DFT results

With DFT-PBEsol, we obtain for the band of the bend of OH bonded to Si (mixed with the Si-O stretch of OH bonded to Si; motion of the slab's own bonds; 2 modes per cell) at the reacting site after the step O-MoOCl3* + H → O-MoOCl2* + HCl (earlier: MoOCl4 binds at O-H and loses Cl as HCl) on OH-terminated α-cristobalite SiO2(101) with 4.9 single Si-OH groups per nm² (1.6 nm² cell) (remark: such values missed their lab check in r2SCAN+rVV10; the product may have lower forms) an ω_harm (intensity-weighted mean) of 904 cm-1.